First-principles data

r2SCAN with independent particles and G0W0's gap, at long wavelengths run on DyWN3 [Pna21, no. 33] finished: static birefringence Δn (IPA) = 0.202, n(0) (IPA) = 3.30
r2SCAN run on inverse perovskite La3InO, (110) surface plane finished: workfunction = 2.69 eV
r2SCAN with the gap of HSE06, with independent particles run on GeSeS [P21/c, no. 14], gap: HSE06, wavelength: 193, period: 100, width: 30, height: 150 finished: index of refraction of the film at 193 nm = 2.39, 193 nm k value of the film = 1.52
r2SCAN+rVV10 run on ordered CdSn0.5Si0.5As2 [I-4, no. 82], (103) surface plane finished: surface energy per unit area = 0.81 J m-2
r2SCAN run on AcTiO3 [Pm-3m, no. 221] finished: photon-energy span of the optically clear window above the lowest-lying plasmon mode = 2.38 eV, C* value in CIELAB colour space = 54, lightness L* = 32, a* = 53, CIELAB b* = 7, lowest principal plasma energy = 1.78 eV
HSE06 run on TlAl2As3 [Cc, no. 9] finished: calculated electronic band gap = 1.37 eV
Boltzmann equation in PET-MAD, on a structure that the potential relaxed and DFT didn't run on Na2CrO4 [Fd-3m, no. 227], temperature: 300 finished: mean LTC at room temperature (phonon Boltzmann equation, machine-learned force field) = 2.24 W/mK, largest eigenvalue of the κ_l tensor at room temperature (MLIP + BTE) = 2.24 W/mK, MLIP-BTE phonon thermal conductivity at room temperature, minimised over all directions = 2.24 W/mK, max/min LTC anisotropy at room temperature (MLIP-BTE) = 1.00, average lattice thermal conductivity without isotope scattering at room temperature from the Boltzmann transport equation with a machine-learned interatomic potential = 2.28 W/mK, mean relative phonon linewidth at room temperature (BTE, machine-learning potential) = 4.80 %
r2SCAN, from the optical spectrum run on C19H52Br [Pmm2, no. 25] finished: plasma frequency ω_p of the free electrons = 1.99 eV
r2SCAN+rVV10 run on SiTe2 [I-42d, no. 122] finished: E_form = -0.08 eV per atom
r2SCAN run on InSnF6 [R-3, no. 148] finished: magnetization M = 0.00 Bohr magnetons per atom
r2SCAN run on W5PtC4 [P-6m2] finished: ρ = 16.77 g/cm³, formation energy ΔE_cp relative to the most competing phases = 96 meV per atom, cohesive energy of the solid = 7.70 eV per atom, N(E_F) = 0.28 per eV per atom
r2SCAN run on HfIr2B2 [Cc] finished: K_0 = 277 GPa
r2SCAN+rVV10 run on ordered Mg0.5Hg0.125Cd0.25Zn0.125Sb2 [I222, no. 23] finished: shear modulus G = 15 GPa, elastic modulus = 39 GPa
HSE06 run on Pt16Sn16S15 [R3, no. 146] finished: calculated electronic band gap = 0.68 eV
r2SCAN+U run on CaNiSi2O6 [C2/c, no. 15] finished: magnetization M = 0.00 Bohr magnetons per atom
r2SCAN run on LaNb3O6 [P6322, no. 182] finished: high-frequency dielectric constant = 8.27, lowest zone-center optical phonon frequency = 63 cm^-1, highest zone-centre phonon wavenumber with the longitudinal-optical (LO) correction = 699 cm^-1